Relaxed structures from a DFT study of Ge at the Σ17 (410)[001] symmetric tilt grain boundary in fcc Cu

They can include metastable forms and reference structures, such as a clean host or a free molecule. Learned potentials proposed many of the starting structures, and made any amorphous part.

A periodic cell (Cu161Ge), relaxed in r2SCAN with the first 27 atoms held:
162
Lattice="5.3635 -7.3714 0 5.3635 7.3714 0 0 0 23.923" pbc="T T T"
Cu 3.576 -4.219 0
Cu 7.151 -4.219 0
Cu 1.788 -2.368 0
Cu 5.363 -2.368 0
Cu 8.939 -2.368 0
Cu 3.576 -0.563 0
Cu 7.151 -0.563 0
Cu 5.363 3.152 0
Cu 5.363 6.808 0
Cu 5.363 -5.794 1.153
Cu 3.576 1.577 1.153
Cu 7.151 1.577 1.153
Cu 1.788 -0.205 1.53
Cu 5.363 -0.205 1.53
Cu 8.939 -0.205 1.53
Cu 3.576 -2.046 1.851
Cu 7.151 -2.046 1.851
Cu 5.363 5.325 1.851
Cu 3.576 -2.046 22.072
Cu 7.151 -2.046 22.072
Cu 5.363 5.325 22.072
Cu 1.788 -0.205 22.393
Cu 5.363 -0.205 22.393
Cu 8.939 -0.205 22.393
Cu 5.363 -5.794 22.77
Cu 3.576 1.577 22.77
Cu 7.151 1.577 22.77
Cu 5.365 -3.662 2.192
Cu 3.575 3.71 2.191
Cu 7.15 3.71 2.192
Cu 1.789 2.006 2.731
Cu 5.363 2.005 2.73
Cu 8.94 2.006 2.729
Cu 5.364 -7.18 3.201
Cu 3.576 0.191 3.201
Cu 7.154 0.189 3.201
Cu 1.789 -1.554 3.609
Cu 5.365 -1.553 3.609
Cu 8.943 -1.553 3.609
Cu 3.577 -3.254 4.018
Cu 7.154 -3.253 4.023
Cu 5.366 4.117 4.019
Cu 5.366 -4.97 4.43
Cu 3.578 2.4 4.431
Cu 7.154 2.398 4.429
Cu 1.79 0.647 4.886
Cu 5.367 0.646 4.885
Cu 8.944 0.648 4.885
Cu 3.579 -1.102 5.344
Cu 7.157 -1.101 5.346
Cu 5.369 6.269 5.344
Cu 5.365 -2.83 5.769
Cu 3.586 4.54 5.769
Cu 7.157 4.539 5.77
Cu 3.579 -4.555 6.172
Cu 7.157 -4.556 6.173
Cu 5.372 2.814 6.171
Cu 5.37 -6.281 6.598
Cu 3.581 1.09 6.596
Cu 7.157 1.09 6.6
Cu 1.796 -0.658 7.055
Cu 5.367 -0.657 7.056
Cu 8.95 -0.657 7.056
Cu 3.583 -2.415 7.513
Cu 7.16 -2.418 7.495
Cu 5.373 4.957 7.512
Cu 5.365 -4.133 7.922
Cu 3.59 3.239 7.92
Cu 7.158 3.239 7.927
Cu 1.796 1.541 8.336
Cu 5.37 1.543 8.337
Cu 8.947 1.542 8.336
Cu 3.581 -0.205 8.746
Cu 7.16 -0.193 8.741
Cu 5.377 7.167 8.746
Cu 1.799 -2.017 9.209
Cu 5.359 -2.017 9.215
Cu 8.964 -2.017 9.217
Cu 7.161 -3.737 9.732
Cu 3.584 -3.72 9.761
Cu 5.374 3.653 9.763
Cu 5.371 -5.336 10.104
Cu 3.587 2.035 10.103
Cu 7.161 2.045 10.105
Cu 1.799 0.205 10.423
Cu 5.356 0.209 10.419
Cu 8.969 0.21 10.42
Cu 3.562 -1.586 10.814
Ge 7.16 -1.616 10.821
Cu 5.403 5.786 10.815
Cu 5.38 -6.809 11.966
Cu 3.582 0.562 11.964
Cu 7.162 0.556 11.96
Cu 1.796 2.355 11.969
Cu 5.381 2.352 11.961
Cu 8.942 2.352 11.961
Cu 7.162 4.206 11.983
Cu 5.319 -3.194 12.078
Cu 3.642 4.18 12.057
Cu 3.57 -1.569 13.127
Cu 7.164 -1.58 13.13
Cu 5.387 5.803 13.127
Cu 1.798 0.209 13.506
Cu 5.366 0.211 13.508
Cu 8.955 0.21 13.508
Cu 5.372 -5.325 13.82
Cu 3.585 2.046 13.818
Cu 7.159 2.03 13.819
Cu 3.578 -3.712 14.158
Cu 7.161 -3.717 14.182
Cu 5.376 3.66 14.155
Cu 1.796 -2.004 14.718
Cu 5.366 -2.01 14.706
Cu 8.956 -2.009 14.708
Cu 3.582 -0.192 15.18
Cu 7.159 -0.197 15.174
Cu 5.373 7.182 15.179
Cu 1.797 1.549 15.589
Cu 5.37 1.551 15.587
Cu 8.946 1.551 15.586
Cu 5.368 -4.124 15.998
Cu 3.587 3.247 15.996
Cu 7.157 3.247 15.986
Cu 3.582 -2.406 16.409
Cu 7.159 -2.403 16.406
Cu 5.371 4.965 16.409
Cu 1.793 -0.65 16.87
Cu 5.369 -0.652 16.864
Cu 8.946 -0.651 16.864
Cu 5.369 -6.274 17.324
Cu 3.581 1.096 17.324
Cu 7.156 1.096 17.321
Cu 3.578 -4.547 17.747
Cu 7.157 -4.545 17.745
Cu 5.37 2.824 17.747
Cu 5.368 -2.825 18.151
Cu 3.58 4.546 18.151
Cu 7.156 4.543 18.151
Cu 3.58 -1.098 18.577
Cu 7.155 -1.098 18.576
Cu 5.367 6.273 18.576
Cu 1.791 0.653 19.034
Cu 5.366 0.651 19.034
Cu 8.942 0.651 19.033
Cu 5.364 -4.967 19.491
Cu 3.578 2.404 19.492
Cu 7.153 2.403 19.491
Cu 3.578 -3.251 19.903
Cu 7.152 -3.251 19.904
Cu 5.364 4.121 19.903
Cu 1.79 -1.55 20.31
Cu 5.365 -1.551 20.312
Cu 8.94 -1.552 20.312
Cu 5.364 -7.179 20.721
Cu 3.576 0.192 20.722
Cu 7.153 0.192 20.721
Cu 1.788 2.008 21.192
Cu 5.365 2.008 21.192
Cu 8.94 2.008 21.191
Cu 5.364 -3.66 21.731
Cu 3.576 3.711 21.731
Cu 7.152 3.711 21.727

A periodic cell (Cu161Ge), relaxed in r2SCAN with the first 27 atoms held:
162
Lattice="5.3635 -7.3714 0 5.3635 7.3714 0 0 0 23.923" pbc="T T T"
Cu 3.576 -4.219 0
Cu 7.151 -4.219 0
Cu 1.788 -2.368 0
Cu 5.363 -2.368 0
Cu 8.939 -2.368 0
Cu 3.576 -0.563 0
Cu 7.151 -0.563 0
Cu 5.363 3.152 0
Cu 5.363 6.808 0
Cu 5.363 -5.794 1.153
Cu 3.576 1.577 1.153
Cu 7.151 1.577 1.153
Cu 1.788 -0.205 1.53
Cu 5.363 -0.205 1.53
Cu 8.939 -0.205 1.53
Cu 3.576 -2.046 1.851
Cu 7.151 -2.046 1.851
Cu 5.363 5.325 1.851
Cu 3.576 -2.046 22.072
Cu 7.151 -2.046 22.072
Cu 5.363 5.325 22.072
Cu 1.788 -0.205 22.393
Cu 5.363 -0.205 22.393
Cu 8.939 -0.205 22.393
Cu 5.363 -5.794 22.77
Cu 3.576 1.577 22.77
Cu 7.151 1.577 22.77
Cu 5.363 -3.662 2.191
Cu 3.577 3.709 2.188
Cu 7.151 3.709 2.189
Cu 1.788 2.005 2.729
Cu 5.364 2.005 2.731
Cu 8.94 2.005 2.731
Cu 5.365 -7.181 3.202
Cu 3.577 0.19 3.2
Cu 7.152 0.191 3.201
Cu 1.79 -1.553 3.608
Cu 5.365 -1.553 3.608
Cu 8.942 -1.552 3.608
Cu 3.575 -3.255 4.017
Cu 7.155 -3.254 4.016
Cu 5.366 4.119 4.018
Cu 5.368 -4.97 4.428
Cu 3.578 2.401 4.428
Cu 7.153 2.401 4.429
Cu 1.793 0.648 4.886
Cu 5.366 0.647 4.886
Cu 8.941 0.648 4.886
Cu 3.582 -1.103 5.344
Cu 7.154 -1.102 5.343
Cu 5.369 6.271 5.348
Cu 5.371 -2.832 5.763
Cu 3.582 4.543 5.767
Cu 7.156 4.543 5.767
Cu 3.58 -4.552 6.17
Cu 7.161 -4.552 6.17
Cu 5.369 2.82 6.171
Cu 5.37 -6.276 6.596
Cu 3.586 1.092 6.596
Cu 7.153 1.092 6.597
Cu 1.801 -0.656 7.053
Cu 5.372 -0.66 7.059
Cu 8.942 -0.655 7.053
Cu 3.587 -2.414 7.506
Cu 7.158 -2.414 7.507
Cu 5.372 4.96 7.51
Cu 5.371 -4.127 7.919
Cu 3.589 3.245 7.921
Cu 7.157 3.245 7.919
Cu 1.804 1.546 8.329
Cu 5.373 1.545 8.337
Cu 8.939 1.545 8.33
Cu 3.589 -0.204 8.744
Cu 7.159 -0.206 8.745
Cu 5.373 7.164 8.723
Cu 1.803 -2.013 9.204
Cu 5.374 -2.022 9.218
Cu 8.948 -2.014 9.207
Cu 3.577 -3.716 9.746
Cu 7.171 -3.715 9.746
Cu 5.375 3.659 9.754
Cu 5.374 -5.324 10.075
Cu 3.593 2.038 10.098
Cu 7.155 2.038 10.098
Cu 1.817 0.199 10.409
Cu 5.376 0.19 10.414
Cu 8.935 0.199 10.409
Cu 3.586 -1.589 10.805
Cu 7.167 -1.588 10.805
Cu 5.377 5.784 10.799
Ge 5.376 -6.79 11.956
Cu 5.377 -3.115 11.975
Cu 3.604 0.557 11.958
Cu 7.147 0.558 11.957
Cu 1.817 2.396 11.959
Cu 5.372 2.367 11.959
Cu 8.933 2.395 11.958
Cu 3.592 4.207 11.961
Cu 7.156 4.204 11.964
Cu 3.578 -1.587 13.115
Cu 7.172 -1.587 13.116
Cu 5.375 5.782 13.12
Cu 1.813 0.203 13.508
Cu 5.375 0.192 13.501
Cu 8.935 0.204 13.51
Cu 5.372 -5.324 13.84
Cu 3.591 2.037 13.82
Cu 7.154 2.037 13.819
Cu 3.574 -3.716 14.173
Cu 7.168 -3.717 14.175
Cu 5.371 3.657 14.166
Cu 1.799 -2.012 14.717
Cu 5.372 -2.02 14.699
Cu 8.948 -2.013 14.716
Cu 3.586 -0.204 15.173
Cu 7.158 -0.205 15.175
Cu 5.373 7.167 15.198
Cu 1.802 1.546 15.592
Cu 5.372 1.544 15.582
Cu 8.939 1.546 15.592
Cu 5.37 -4.128 15.997
Cu 3.588 3.243 15.999
Cu 7.154 3.243 15.998
Cu 3.585 -2.413 16.412
Cu 7.157 -2.413 16.412
Cu 5.372 4.962 16.412
Cu 1.801 -0.654 16.869
Cu 5.369 -0.658 16.861
Cu 8.941 -0.653 16.87
Cu 5.369 -6.275 17.326
Cu 3.586 1.091 17.322
Cu 7.152 1.09 17.323
Cu 5.37 2.82 17.749
Cu 3.578 -4.551 17.751
Cu 7.16 -4.55 17.75
Cu 5.368 -2.831 18.155
Cu 3.582 4.545 18.154
Cu 7.156 4.544 18.153
Cu 3.582 -1.101 18.576
Cu 7.153 -1.101 18.577
Cu 5.368 6.273 18.575
Cu 1.793 0.648 19.034
Cu 5.367 0.647 19.034
Cu 8.941 0.648 19.035
Cu 5.365 -4.969 19.493
Cu 3.58 2.401 19.492
Cu 7.153 2.401 19.493
Cu 3.576 -3.252 19.905
Cu 7.156 -3.252 19.905
Cu 5.366 4.12 19.904
Cu 1.789 -1.551 20.313
Cu 5.366 -1.553 20.312
Cu 8.94 -1.552 20.313
Cu 5.364 -7.181 20.721
Cu 3.577 0.19 20.721
Cu 7.152 0.19 20.722
Cu 1.789 2.005 21.191
Cu 5.364 2.006 21.191
Cu 8.94 2.006 21.192
Cu 5.365 -3.661 21.729
Cu 3.576 3.71 21.732
Cu 7.151 3.71 21.732

A periodic cell (Cu161Ge), relaxed in r2SCAN with the first 27 atoms held:
162
Lattice="5.3635 -7.3714 0 5.3635 7.3714 0 0 0 23.923" pbc="T T T"
Cu 3.576 -4.219 0
Cu 7.151 -4.219 0
Cu 1.788 -2.368 0
Cu 5.363 -2.368 0
Cu 8.939 -2.368 0
Cu 3.576 -0.563 0
Cu 7.151 -0.563 0
Cu 5.363 3.152 0
Cu 5.363 6.808 0
Cu 5.363 -5.794 1.153
Cu 3.576 1.577 1.153
Cu 7.151 1.577 1.153
Cu 1.788 -0.205 1.53
Cu 5.363 -0.205 1.53
Cu 8.939 -0.205 1.53
Cu 3.576 -2.046 1.851
Cu 7.151 -2.046 1.851
Cu 5.363 5.325 1.851
Cu 3.576 -2.046 22.072
Cu 7.151 -2.046 22.072
Cu 5.363 5.325 22.072
Cu 1.788 -0.205 22.393
Cu 5.363 -0.205 22.393
Cu 8.939 -0.205 22.393
Cu 5.363 -5.794 22.77
Cu 3.576 1.577 22.77
Cu 7.151 1.577 22.77
Cu 5.364 -3.663 2.192
Cu 3.576 3.709 2.192
Cu 7.15 3.708 2.19
Cu 1.789 2.004 2.734
Cu 5.364 2.004 2.729
Cu 8.94 2.004 2.729
Cu 5.365 -7.181 3.201
Cu 3.576 0.189 3.2
Cu 7.154 0.189 3.199
Cu 1.79 -1.556 3.605
Cu 5.365 -1.556 3.606
Cu 8.944 -1.555 3.606
Cu 3.576 -3.257 4.018
Cu 7.154 -3.256 4.02
Cu 5.368 4.114 4.017
Cu 5.364 -4.974 4.43
Cu 3.581 2.396 4.43
Cu 7.154 2.395 4.427
Cu 1.792 0.642 4.887
Cu 5.366 0.643 4.884
Cu 8.943 0.644 4.885
Cu 3.577 -1.104 5.34
Cu 7.156 -1.103 5.336
Cu 5.373 6.266 5.341
Cu 5.361 -2.834 5.765
Cu 3.589 4.537 5.765
Cu 7.157 4.538 5.767
Cu 3.576 -4.562 6.173
Cu 7.157 -4.564 6.164
Cu 5.374 2.811 6.171
Cu 5.369 -6.29 6.602
Cu 3.584 1.083 6.601
Cu 7.156 1.084 6.6
Cu 5.369 -0.658 7.048
Cu 8.948 -0.66 7.048
Cu 1.797 -0.666 7.062
Cu 3.576 -2.415 7.511
Cu 7.159 -2.403 7.476
Cu 5.379 4.957 7.511
Cu 5.356 -4.14 7.912
Cu 3.599 3.234 7.912
Cu 7.159 3.237 7.926
Cu 1.796 1.507 8.335
Cu 5.375 1.533 8.341
Cu 8.943 1.53 8.341
Cu 3.589 -0.216 8.758
Cu 7.161 -0.201 8.753
Cu 5.369 7.155 8.758
Cu 1.798 -2.015 9.236
Cu 5.366 -2.004 9.191
Cu 8.955 -2.004 9.194
Cu 3.561 -3.721 9.752
Ge 7.16 -3.729 9.762
Cu 5.397 3.652 9.755
Cu 5.356 -5.35 10.098
Cu 3.603 2.025 10.098
Cu 7.162 2.022 10.107
Cu 5.375 0.193 10.431
Cu 8.95 0.19 10.433
Cu 1.799 0.161 10.45
Cu 3.618 -1.599 10.823
Cu 7.159 -1.609 10.827
Cu 5.345 5.774 10.824
Cu 7.161 4.211 11.925
Cu 5.372 -6.809 11.965
Cu 7.161 0.542 11.961
Cu 3.588 0.562 11.963
Cu 1.798 2.388 11.974
Cu 5.378 2.361 11.96
Cu 8.943 2.359 11.961
Cu 5.324 -3.144 12.204
Cu 3.633 4.231 12.194
Cu 3.538 -1.562 13.132
Cu 7.161 -1.565 13.146
Cu 5.419 5.808 13.133
Cu 1.798 0.232 13.503
Cu 5.369 0.199 13.501
Cu 8.951 0.199 13.501
Cu 5.365 -5.324 13.82
Cu 3.592 2.048 13.818
Cu 7.159 2.027 13.816
Cu 3.563 -3.71 14.165
Cu 7.16 -3.709 14.183
Cu 5.391 3.661 14.164
Cu 1.796 -1.99 14.741
Cu 5.354 -2.005 14.703
Cu 8.965 -2.007 14.703
Cu 3.581 -0.183 15.183
Cu 7.159 -0.191 15.185
Cu 5.374 7.189 15.182
Cu 5.372 1.55 15.583
Cu 1.796 1.556 15.591
Cu 8.945 1.55 15.583
Cu 5.365 -4.12 15.996
Cu 7.158 3.248 15.991
Cu 3.588 3.251 15.995
Cu 3.582 -2.402 16.415
Cu 7.158 -2.401 16.403
Cu 5.37 4.969 16.415
Cu 5.368 -0.651 16.866
Cu 8.946 -0.651 16.865
Cu 1.793 -0.642 16.878
Cu 5.366 -6.27 17.325
Cu 3.583 1.102 17.326
Cu 7.156 1.099 17.324
Cu 3.578 -4.546 17.747
Cu 7.156 -4.543 17.745
Cu 5.371 2.825 17.747
Cu 5.368 -2.825 18.153
Cu 3.578 4.546 18.152
Cu 7.156 4.547 18.154
Cu 3.58 -1.094 18.58
Cu 7.155 -1.096 18.576
Cu 5.366 6.277 18.579
Cu 1.79 0.656 19.037
Cu 5.368 0.652 19.034
Cu 8.941 0.652 19.033
Cu 5.365 -4.966 19.493
Cu 3.578 2.405 19.494
Cu 7.154 2.404 19.493
Cu 7.153 -3.25 19.904
Cu 3.578 -3.249 19.903
Cu 5.365 4.122 19.903
Cu 1.789 -1.549 20.314
Cu 5.366 -1.549 20.313
Cu 8.94 -1.55 20.312
Cu 5.363 -7.178 20.722
Cu 3.577 0.194 20.723
Cu 7.154 0.193 20.721
Cu 1.789 2.009 21.194
Cu 5.364 2.007 21.19
Cu 8.94 2.007 21.19
Cu 5.364 -3.66 21.731
Cu 3.577 3.711 21.731
Cu 7.151 3.711 21.73

A periodic cell (Cu161Ge), relaxed in r2SCAN with the first 27 atoms held:
162
Lattice="5.3635 -7.3714 0 5.3635 7.3714 0 0 0 23.923" pbc="T T T"
Cu 3.576 -4.219 0
Cu 7.151 -4.219 0
Cu 1.788 -2.368 0
Cu 5.363 -2.368 0
Cu 8.939 -2.368 0
Cu 3.576 -0.563 0
Cu 7.151 -0.563 0
Cu 5.363 3.152 0
Cu 5.363 6.808 0
Cu 5.363 -5.794 1.153
Cu 3.576 1.577 1.153
Cu 7.151 1.577 1.153
Cu 1.788 -0.205 1.53
Cu 5.363 -0.205 1.53
Cu 8.939 -0.205 1.53
Cu 3.576 -2.046 1.851
Cu 7.151 -2.046 1.851
Cu 5.363 5.325 1.851
Cu 3.576 -2.046 22.072
Cu 7.151 -2.046 22.072
Cu 5.363 5.325 22.072
Cu 1.788 -0.205 22.393
Cu 5.363 -0.205 22.393
Cu 8.939 -0.205 22.393
Cu 5.363 -5.794 22.77
Cu 3.576 1.577 22.77
Cu 7.151 1.577 22.77
Cu 5.364 -3.661 2.193
Cu 3.575 3.71 2.191
Cu 7.152 3.71 2.19
Cu 1.787 2.006 2.731
Cu 5.363 2.007 2.728
Cu 8.941 2.006 2.73
Cu 5.365 -7.179 3.201
Cu 3.576 0.19 3.201
Cu 7.153 0.19 3.2
Cu 1.789 -1.553 3.607
Cu 5.366 -1.552 3.607
Cu 8.942 -1.553 3.607
Cu 3.577 -3.253 4.02
Cu 7.154 -3.253 4.02
Cu 5.364 4.117 4.018
Cu 5.366 -4.97 4.433
Cu 3.578 2.4 4.427
Cu 7.153 2.401 4.427
Cu 1.791 0.648 4.887
Cu 5.367 0.65 4.882
Cu 8.942 0.649 4.886
Cu 3.579 -1.101 5.343
Cu 7.158 -1.099 5.342
Cu 5.368 6.27 5.342
Cu 5.369 -2.827 5.767
Cu 3.584 4.541 5.766
Cu 7.153 4.542 5.767
Cu 3.577 -4.552 6.173
Cu 7.16 -4.554 6.174
Cu 5.369 2.817 6.173
Cu 5.37 -6.28 6.597
Cu 3.582 1.091 6.601
Cu 7.155 1.093 6.6
Cu 5.37 -0.648 7.045
Cu 1.794 -0.656 7.055
Cu 8.949 -0.655 7.053
Cu 3.576 -2.408 7.505
Cu 7.167 -2.408 7.501
Cu 5.372 4.962 7.512
Cu 5.371 -4.13 7.912
Cu 3.591 3.243 7.923
Cu 7.15 3.243 7.924
Cu 1.8 1.536 8.336
Cu 5.37 1.544 8.343
Cu 8.943 1.537 8.334
Cu 3.585 -0.202 8.748
Cu 7.16 -0.202 8.745
Cu 5.373 7.167 8.744
Cu 1.795 -2.013 9.219
Cu 5.375 -1.996 9.169
Cu 8.949 -2.01 9.211
Cu 3.575 -3.725 9.709
Cu 7.17 -3.723 9.71
Cu 5.371 3.656 9.767
Cu 5.373 -5.359 10.074
Cu 3.582 2.038 10.105
Cu 7.162 2.038 10.105
Cu 1.801 0.19 10.427
Cu 5.377 0.205 10.42
Cu 8.946 0.195 10.423
Cu 3.595 -1.595 10.797
Cu 7.162 -1.592 10.798
Cu 5.367 5.798 10.803
Cu 7.098 4.209 11.934
Cu 5.372 -6.81 11.958
Ge 5.377 -3.126 12.007
Cu 3.581 0.554 11.956
Cu 7.171 0.557 11.957
Cu 5.374 2.338 11.959
Cu 1.793 2.38 11.956
Cu 8.955 2.383 11.957
Cu 3.65 4.207 11.984
Cu 3.578 -1.589 13.124
Cu 7.162 -1.587 13.126
Cu 5.381 5.796 13.117
Cu 1.8 0.198 13.492
Cu 5.373 0.21 13.497
Cu 8.947 0.195 13.494
Cu 5.372 -5.36 13.843
Cu 3.583 2.039 13.81
Cu 7.165 2.036 13.813
Cu 3.574 -3.724 14.209
Cu 7.17 -3.722 14.206
Cu 5.374 3.655 14.154
Cu 1.794 -2.01 14.711
Cu 5.37 -1.993 14.746
Cu 8.954 -2.011 14.704
Cu 3.583 -0.199 15.175
Cu 7.159 -0.2 15.176
Cu 5.374 7.169 15.175
Cu 1.8 1.539 15.586
Cu 5.37 1.544 15.58
Cu 8.945 1.537 15.587
Cu 5.372 -4.129 16.01
Cu 3.59 3.242 15.992
Cu 7.151 3.242 15.995
Cu 3.576 -2.406 16.418
Cu 7.166 -2.406 16.415
Cu 5.371 4.962 16.409
Cu 1.792 -0.654 16.869
Cu 8.949 -0.654 16.867
Cu 5.37 -0.649 16.876
Cu 5.371 -6.28 17.324
Cu 3.582 1.092 17.322
Cu 7.157 1.093 17.322
Cu 3.578 -4.551 17.749
Cu 7.162 -4.551 17.748
Cu 5.369 2.819 17.748
Cu 5.369 -2.826 18.155
Cu 3.583 4.541 18.153
Cu 7.153 4.542 18.154
Cu 3.578 -1.099 18.58
Cu 7.159 -1.099 18.579
Cu 5.367 6.271 18.578
Cu 1.791 0.65 19.035
Cu 8.943 0.65 19.034
Cu 5.367 0.65 19.037
Cu 5.366 -4.969 19.491
Cu 3.579 2.401 19.494
Cu 7.153 2.4 19.494
Cu 3.578 -3.252 19.903
Cu 7.153 -3.252 19.903
Cu 5.366 4.118 19.904
Cu 1.789 -1.552 20.313
Cu 5.365 -1.552 20.314
Cu 8.942 -1.553 20.313
Cu 5.364 -7.18 20.722
Cu 3.577 0.192 20.722
Cu 7.153 0.192 20.722
Cu 1.788 2.007 21.192
Cu 5.365 2.006 21.194
Cu 8.94 2.007 21.192
Cu 5.364 -3.661 21.732
Cu 3.576 3.71 21.729
Cu 7.152 3.71 21.729

A periodic cell (Cu161Ge), relaxed in r2SCAN with the first 27 atoms held:
162
Lattice="5.3635 -7.3714 0 5.3635 7.3714 0 0 0 23.923" pbc="T T T"
Cu 3.576 -4.219 0
Cu 7.151 -4.219 0
Cu 1.788 -2.368 0
Cu 5.363 -2.368 0
Cu 8.939 -2.368 0
Cu 3.576 -0.563 0
Cu 7.151 -0.563 0
Cu 5.363 3.152 0
Cu 5.363 6.808 0
Cu 5.363 -5.794 1.153
Cu 3.576 1.577 1.153
Cu 7.151 1.577 1.153
Cu 1.788 -0.205 1.53
Cu 5.363 -0.205 1.53
Cu 8.939 -0.205 1.53
Cu 3.576 -2.046 1.851
Cu 7.151 -2.046 1.851
Cu 5.363 5.325 1.851
Cu 3.576 -2.046 22.072
Cu 7.151 -2.046 22.072
Cu 5.363 5.325 22.072
Cu 1.788 -0.205 22.393
Cu 5.363 -0.205 22.393
Cu 8.939 -0.205 22.393
Cu 5.363 -5.794 22.77
Cu 3.576 1.577 22.77
Cu 7.151 1.577 22.77
Cu 5.364 -3.662 2.191
Cu 3.576 3.709 2.191
Cu 7.151 3.71 2.19
Cu 1.789 2.005 2.733
Cu 5.364 2.005 2.732
Cu 8.939 2.006 2.731
Cu 5.365 -7.18 3.202
Cu 3.577 0.191 3.202
Cu 7.151 0.19 3.202
Cu 1.791 -1.552 3.608
Cu 5.365 -1.553 3.608
Cu 8.942 -1.552 3.608
Cu 3.577 -3.253 4.019
Cu 7.154 -3.253 4.019
Cu 5.366 4.118 4.019
Cu 5.366 -4.969 4.431
Cu 3.579 2.402 4.431
Cu 7.153 2.402 4.429
Cu 1.792 0.649 4.89
Cu 5.368 0.648 4.889
Cu 8.94 0.648 4.888
Cu 3.58 -1.101 5.346
Cu 7.158 -1.102 5.346
Cu 5.369 6.271 5.346
Cu 5.369 -2.828 5.767
Cu 3.583 4.544 5.767
Cu 7.157 4.544 5.768
Cu 7.157 -4.55 6.173
Cu 3.58 -4.55 6.175
Cu 5.372 2.821 6.174
Cu 5.366 -6.277 6.598
Cu 3.586 1.093 6.599
Cu 7.158 1.094 6.601
Cu 1.797 -0.656 7.057
Cu 5.373 -0.658 7.058
Cu 8.947 -0.657 7.057
Cu 3.584 -2.407 7.512
Cu 7.16 -2.41 7.514
Cu 5.374 4.963 7.512
Cu 5.367 -4.125 7.921
Cu 3.588 3.247 7.92
Cu 7.161 3.248 7.926
Cu 1.796 1.539 8.326
Cu 5.375 1.545 8.339
Cu 8.944 1.544 8.339
Cu 3.591 -0.2 8.745
Cu 7.161 -0.202 8.743
Cu 5.37 7.171 8.745
Cu 1.799 -2.012 9.213
Cu 5.374 -2.015 9.218
Cu 8.952 -2.015 9.217
Cu 7.161 -3.71 9.733
Cu 3.579 -3.712 9.759
Cu 5.381 3.66 9.758
Cu 5.358 -5.339 10.082
Cu 3.601 2.034 10.084
Cu 7.162 2.032 10.096
Cu 1.8 0.174 10.409
Cu 5.376 0.197 10.424
Cu 8.952 0.195 10.424
Cu 3.587 -1.578 10.804
Cu 7.166 -1.57 10.801
Cu 5.375 5.794 10.806
Cu 5.376 -6.806 11.957
Cu 5.32 -3.122 11.967
Cu 3.586 0.564 11.957
Cu 7.164 0.556 11.957
Ge 1.801 2.437 11.961
Cu 5.401 2.362 11.959
Cu 8.923 2.364 11.958
Cu 7.161 4.225 11.962
Cu 3.643 4.253 11.977
Cu 3.583 -1.578 13.115
Cu 7.161 -1.57 13.12
Cu 5.376 5.795 13.117
Cu 1.798 0.176 13.51
Cu 5.374 0.199 13.493
Cu 8.951 0.196 13.493
Cu 5.357 -5.34 13.835
Cu 3.6 2.034 13.833
Cu 7.161 2.032 13.82
Cu 3.577 -3.713 14.163
Cu 7.158 -3.71 14.189
Cu 5.379 3.658 14.162
Cu 1.798 -2.013 14.709
Cu 5.37 -2.012 14.703
Cu 8.949 -2.016 14.701
Cu 3.59 -0.199 15.175
Cu 7.159 -0.2 15.176
Cu 5.369 7.172 15.176
Cu 1.797 1.54 15.598
Cu 5.375 1.545 15.581
Cu 8.944 1.543 15.581
Cu 5.365 -4.127 15.997
Cu 3.589 3.245 15.997
Cu 7.159 3.246 15.992
Cu 3.582 -2.407 16.409
Cu 7.158 -2.41 16.406
Cu 5.373 4.965 16.408
Cu 1.796 -0.654 16.866
Cu 5.371 -0.657 16.865
Cu 8.945 -0.657 16.864
Cu 5.366 -6.279 17.324
Cu 3.587 1.093 17.322
Cu 7.157 1.093 17.318
Cu 3.579 -4.551 17.746
Cu 7.158 -4.548 17.749
Cu 5.372 2.821 17.745
Cu 5.367 -2.83 18.153
Cu 3.582 4.543 18.153
Cu 7.156 4.543 18.152
Cu 3.58 -1.099 18.576
Cu 7.156 -1.101 18.575
Cu 5.369 6.273 18.576
Cu 1.792 0.649 19.031
Cu 5.37 0.647 19.032
Cu 8.941 0.647 19.033
Cu 5.365 -4.97 19.491
Cu 3.579 2.401 19.49
Cu 7.155 2.4 19.492
Cu 3.578 -3.252 19.903
Cu 7.153 -3.251 19.905
Cu 5.367 4.119 19.902
Cu 1.789 -1.552 20.312
Cu 5.365 -1.551 20.312
Cu 8.942 -1.552 20.312
Cu 5.364 -7.18 20.721
Cu 3.577 0.192 20.721
Cu 7.153 0.19 20.722
Cu 1.789 2.005 21.191
Cu 5.364 2.005 21.189
Cu 8.941 2.005 21.19
Cu 5.364 -3.661 21.73
Cu 3.576 3.71 21.729
Cu 7.152 3.711 21.73
